compound & space group & case & theory & remark & formation energy [eV] \\
\hline
Li$_2$TaNbO$_6$ (lithium tantalum niobium oxide) & R3 & neutral O self-interstitial, 40-atom cell, from the pure elements & SevenNet-l3i5 (machine-learned potential) & - & 1.92 \\
PtSe$_2$ (platinum selenide) & - & neutral Se monovacancy in a sheet, 36-atom cell, Pt-rich & optB88-vdW & doubtful: it includes the strain energy of another functional's geometry & 1.66 \\
SnGeTe$_2$ & Pm & neutral antisite Te on the Ge sublattice (site 1 of 2), 24-atom cell, from the pure elements & PET-OMat-S (machine-learned potential) & - & 0.76 \\
MgCd$_2$PAs & P3m1 & neutral Mg monovacancy, 30-atom cell, from the pure elements & DFT (PBEsol) & - & 2.08 \\
YScInN3 & I4mm & neutral N vacancy (next to 1 In, 4 Sc and 1 Y), 30-atom cell, from the pure elements & r2SCAN meta-GGA & - & 3.01 \\
Mo$_6$InAs (molybdenum indium arsenide) & Pm$\bar{3}$ & neutral H interstitial defect, 32-atom cell, from the pure elements & PET-MAD-S 1.6 (machine-learned potential) & - & 0.55 \\
Sn2GeSi & P-4m2 & neutral Si-on-Ge antisite, 32-atom cell, from the pure elements & LAK & doubtful: it includes the strain energy of another functional's geometry & 0.19 \\
ScTaB$_4$ (scandium tantalum boride) & Pmmm & neutral antisite Sc on the Ta sublattice, 24-atom cell, from the pure elements & optB88-vdW & doubtful: it includes the strain energy of another functional's geometry & -0.34 \\
Ba$_3$SnS$_5$ (barium tin sulfide) & I4/mcm & neutral S monovacancy (6-fold site), 36-atom cell, from the pure elements & DFT (PBEsol) & - & 1.14 \\
SnGe$_3$Se$_2$Te$_2$ & Pm & neutral antisite Te on the Se sublattice (3-fold site), 32-atom cell, from the pure elements & PET-MAD-S 1.6 (machine-learned potential) & - & 0.40 \\
Pb$_3$SSe$_2$ & Immm & neutral S self-interstitial, 30-atom cell, from the pure elements & DFT (PBE) & - & 1.06 \\
CuFeTi2O6 & R3 & neutral Ti vacancy (site 1 of 2), 40-atom cell, from the pure elements & DFT (PBEsol) & doubtful & 8.12 \\